DFT results

Ge5SiAsP5, freestanding sheet by r2SCAN (remark: doubtful) -> E_vac − E_CBM 4.06 eV
GaN, Mn_Ga, 1 in 18 by PBE -> ΔE_sub 1.67 eV
orthorhombic ZrTiNbN3 (Imm2, No. 44) by MACE-MPA-0 (machine-learned potential) -> lowest zone-centre optic mode frequency (negative when imaginary) 61.05 cm-1
trirutile-type MgTa2O6(001), 18.4 Å film by MS2 (remark: doubtful: it includes the strain energy of another functional's geometry) -> surface energy 2.21 J/m²